bixbyite indium oxide, Mg_In–V_In complex, In sites: CN = 6 to O, d_avg = 2.18 Å, and CN = 6 to O, d_avg = 2.19 Å, M = 2 μB (q = 0), 1 μB (q = -1) / DD-r2SCAN (remark: one vibration describes it poorly; from an extrapolated curve; such values missed their lab check) / Huang–Rhys factor on the q = -1 potential energy surface, starting from the q = 0 structure: 62
hexagonal lanthanum oxide, Sn_La center, total magnetic moment 0 μB for q = +1 and 1 μB for q = 0, metastable configuration at q = 0 / HISS (remark: one charge is never the lowest (negative U); one vibration describes it poorly; from an extrapolated curve; such values missed their lab check) / Huang–Rhys factor on the q = 0 potential energy surface, starting from the q = +1 structure: 94